r2SCAN meta-GGA predicts that Ca3IrAl3Si2 (P-62m) has a bulk modulus of 80 GPa.
r2SCAN meta-GGA predicts that Zr6MoZn (I4/mmm) has a bulk modulus of 107 GPa.
r2SCAN meta-GGA predicts that Sr2PdPt3 (R-3m) has a bulk modulus of 120 GPa.
r2SCAN meta-GGA gives LaScO2S (P4mm) a bulk modulus of 99 GPa.
r2SCAN+rVV10 gives Li2SeO3 (P-1) a bulk modulus of 31 GPa.
r2SCAN meta-GGA gives IrPt6Cu (I4/mmm) a bulk modulus of 268 GPa.
r2SCAN meta-GGA predicts that CaIrGaAl (C2/m) has a bulk modulus of 63 GPa.
r2SCAN meta-GGA gives NaAmW2O8 (I-4) a bulk modulus of 78 GPa.
r2SCAN meta-GGA predicts that Sc4N3 (R-3m) has a bulk modulus of 144 GPa.
r2SCAN+rVV10 predicts that C12H16FeN2O8 (C2/m) has a bulk modulus of 20 GPa.
r2SCAN meta-GGA predicts that SrPt3Ge (P4/nmm) has a bulk modulus of 133 GPa.
r2SCAN meta-GGA predicts that B2 YMg (Pm-3m) has a bulk modulus of 44 GPa. In experiments on it, the bulk modulus is 42 GPa (Voigt average from measured stiffnesses).